[r2SCAN] InAlP2 (P-4m2) with Si on 6.25% of the Al sites (6.8×10²⁰ cm⁻³), ordered alloy, periodic array of neutral dopants, at the undoped r2SCAN lattice, no spin-orbit coupling (remark: not checked against measurements): number of free electrons per dopant = 1
[TASK on r2SCAN geometries] cubic BN (F-43m) doped with S on 3.12% of the N sites (2.7×10²¹ cm⁻³), periodically doped with neutral impurities, r2SCAN cell parameters from before doping, excluding SOC (remark: not checked against measurements): number of free electrons per dopant = 1